Computed values

Ni2FeRhO6 (R3) / r²SCAN+U / distance between the nearest iron and oxygen atoms 1.94 Å / distance between the nearest rhodium and oxygen atoms 1.96 Å / distance between the nearest nickel and oxygen atoms 1.99 Å